1. thermal ALD of Pt on Pt(111) from Pt(CH3)2(CO)2, then CH3OH, doses: 10 Pa for 2 s then 100 Pa for 10 s, with 5 s purges: a mean-field microkinetic model on RPBE//rev-vdW-DF2 (worse than guessing on published processes) (remark: this model missed its lab check; the model has no sink for the precursor's carbon, so any that stays limits growth; saturation is unsure, as dense layers rebuild the surface; no growth of Pt, with solid C favoured; that may be false, as this functional puts deposition too far uphill) net Pt growth per cycle at 100 °C 0.00 atoms/nm², net Pt growth per cycle at 200 °C 0.00 atoms/nm², net Pt growth per cycle at 300 °C 0.00 atoms/nm², net Pt growth per cycle at 400 °C 0.00 atoms/nm²
2. Pt(CH$_2$CHCH$_2$)$_2$/SiH$_2$I$_2$ thermal ALD process for PtSi on Si-terminated PtSi(011) (b < a < c), doses: 10 Pa for 2 s then 100 Pa for 10 s, with 5 s purges: a mean-field microkinetic model on rev-vdW-DF2 (worse than guessing on published processes) (remark: this model missed its lab check; growth from the precursor alone may be false; the model has no sink for the precursor's carbon, so any that stays limits growth; some by-products' volatility is assumed; no growth of PtSi, with solid C favoured; that may be false, as this functional puts deposition too far uphill) net Pt growth per cycle at 300 °C 0.044 atoms/nm², net Si growth per cycle at 300 °C 0.044 atoms/nm²